Calculated properties

Within PBEsol on r2SCAN geometries, V migration by the vacancy mechanism in Ni2Si (Pnma) (on Ni's site, paired with a vacancy of Ni, axes b < a < c) is found to have a μ(V) at the transition state of 0 μB.